r²SCAN predicts that the (31-1) surface of Y2Se3O10 [C2/c] has an ionization energy of 6.88 eV.

r²SCAN+rVV10 gives the (110) surface of AlN [F-43m] an ionization energy of 5.85 eV. Experimentally, AlN (P63mc) has an ionisation energy of 9.5 eV (air-exposed epitaxial film, unchanged after sputter and anneal, synchrotron ARUPS).

r²SCAN gives the (210) surface of SnS2 [Fd-3m] an ionization energy of 6.03 eV. Experiment gives SnS2 (P-3m1) an ionisation energy of 6.44 eV (single crystal, 300 K, slight surface contamination, possible band bending, XPS).

r²SCAN+rVV10 predicts that the (110) surface of NaLaC2O6 [Pmc21] has an ionization energy of 5.51 eV.

r²SCAN gives the (110) surface of hawleyite (CdS) an ionization energy of 6.25 eV. Experimentally, CdS (phase not stated) has an ionisation energy of 6.7 eV (single crystal, (110) face, 1x1 surface).

r²SCAN gives the (010) surface of CaAlO4B [Ccc2] an ionization energy of 6.52 eV.

r²SCAN+rVV10 gives the (0001) surface of BI3 [P63/m] an ionization energy of 6.36 eV.

r²SCAN gives the (100) surface of spinel ZnGa2O4 [Fd-3m] an ionization energy of 6.34 eV.

r²SCAN predicts that the (110) surface of Cs2S3 [Cmc21] has an ionization energy of 3.53 eV.

r²SCAN predicts that the (001) surface of Hf3Ba4O10 [I4/mmm] has an ionization energy of 4.00 eV.

r²SCAN gives the (100) surface of HgLiAsO4 [I-4] an ionization energy of 7.75 eV.

r²SCAN predicts that the (010) surface of ZnBe2Te3 [Cc] has an ionization energy of 5.44 eV.

r²SCAN+rVV10 gives the (100) surface of P2Cl4 [P21/c] an ionization energy of 5.85 eV.

r²SCAN gives the (1-10) surface of ZrNa2Ge2O7 [P-1] an ionization energy of 5.95 eV.

r²SCAN gives the (0001) surface of NaNbO2 [P63/mmc] an ionization energy of 2.73 eV.

r²SCAN+rVV10 gives the (010) surface of Zn2HgTe3 [Cc] an ionization energy of 5.30 eV.

r²SCAN gives the (001) surface of Ga2Sr3O6 [I4/mmm] an ionization energy of 4.26 eV.

r²SCAN+rVV10 gives the (0001) surface of CsK2Au3Sb2 [R-3m] an ionization energy of 2.94 eV.

r²SCAN predicts that the (210) surface of BeY2CaO5 [Pna21] has an ionization energy of 5.61 eV.

r²SCAN+rVV10 predicts that the (110) surface of Ca3SbN [Pm-3m] has an ionization energy of 2.00 eV.

r²SCAN gives the (100) surface of HfSnO4 [Cmmm] an ionization energy of 7.65 eV.

r²SCAN gives the (100) surface of InNaRb2F6 [Fm-3m] an ionization energy of 7.08 eV.

r²SCAN predicts that the (10-14) surface of ordered Ga0.5Al0.5PO4 [P3121] has an ionization energy of 8.12 eV.

r²SCAN+rVV10 predicts that the (001) surface of Cr2ZnF12 [P-1] has an ionization energy of 9.02 eV.